Calculated properties

| crystal | symmetry | method | heat of formation [eV per atom] |
|---|---|---|---|
| monoclinic MgCd4ZnSe6 | Pm | MACE-MPA-0 (machine-learned potential) | -0.75 |
| orthorhombic WMo7N8 | Pmm2 | MACE-MPA-0 (machine-learned potential) | -0.38 |
| double perovskite Sr2MgMoO6 | I4/m | DFT (PBE) | -2.62 |
| tetragonal Ba2SnPbO6 | I4/m | r2SCAN meta-GGA | -2.18 |